Computed values

tetragonal Pd2CuZn2Al (P4/mmm) / r²SCAN / net moment: 0.00 μB per atom
Ca2Th4P5 (R-3m) / r²SCAN / net moment: 0.00 μB per atom
monoclinic Li4C3 (C2/m) / r²SCAN+rVV10 / net moment: 0.00 μB per atom
MgHfH4 (P63mc) / r²SCAN / net moment: 0.00 μB per atom
rhombohedral CdSb2I2 (R-3m) / r²SCAN+D4 / net moment: 0.00 μB per atom
trigonal PbAs2O6 (P-31m) / HSE / net moment: 0.00 μB per atom
tetragonal LaRhC (P4_2/mmc) / r²SCAN / net moment: 0.00 μB per atom
tetragonal BaSr4MoN4 (P4/nbm) / r²SCAN (remark: the magnetic order is undecided) / net moment: 0.12 μB per atom
K8Ag4InAl3As8 (P-42m) / r²SCAN+rVV10 / net moment: 0.00 μB per atom
NaCr(SeO3)2 (P3) / r²SCAN+U / net moment: 0.00 μB per atom
alpha-GeSe (Pnma) / optB86b-vdW / net moment: 0.00 μB per atom
Nd2Sn2O7 (Fd-3m) / r²SCAN (remark: 4f moments left out) / net moment: 0.00 μB per atom
tetragonal Ta2MoO6 (P4_2/mnm) / r²SCAN / net moment: 0.33 μB per atom
monoclinic SiP6SeCl2 (P2_1/c) / r²SCAN+rVV10 / net moment: 0.00 μB per atom
Mg2Hf2ZrH10 (R-3m) / r²SCAN / net moment: 0.00 μB per atom
Ca2RuC18H18Br6 (P-3) / r²SCAN+rVV10 / net moment: 0.00 μB per atom
CuZnAuSiTe4 (I-4) / r²SCAN / net moment: 0.00 μB per atom
hexagonal HgI2 (P6_3/mmc) / optB86b-vdW / net moment: 0.00 μB per atom
orthorhombic LiBe2AlS4 (Pna2_1) / r²SCAN / net moment: 0.00 μB per atom
orthorhombic Cs3In2As3 (Cmme) / r²SCAN / net moment: 0.00 μB per atom
Tl4BaSe7 (Pmn21) / r²SCAN+rVV10 / net moment: 0.00 μB per atom
LiNb2Zn (P4/nmm) / GGA-PBEsol / net moment: 0.00 μB per atom
wurtzite CuH / r²SCAN / net moment: 0.00 μB per atom
hexagonal Ta2VMoC4 (P6_3/mmc) / r²SCAN / net moment: 0.00 μB per atom
ScTh2O2S3 (I4/mmm) / r²SCAN+rVV10 / net moment: 0.00 μB per atom
orthorhombic Fe3Al2B2 (Cmmm) / r²SCAN (remark: the magnetic order is undecided) / net moment: 0.00 μB per atom
V5MoGe2 (P-4m2) / r²SCAN / net moment: 0.00 μB per atom
triclinic ordered Cd0.5Zn0.5SiAsP (P1) / r²SCAN / net moment: 0.00 μB per atom
monoclinic TlInF6 (P2_1/m) / r²SCAN / net moment: 0.00 μB per atom
tetragonal CaCu4Cd2 (I4/mmm) / r²SCAN / net moment: 0.00 μB per atom
trigonal Mg2HgTe3 (P3m1) / r²SCAN+rVV10 / net moment: 0.00 μB per atom
tetragonal ordered In0.75Ga0.25N (I-42m) / r²SCAN / net moment: 0.00 μB per atom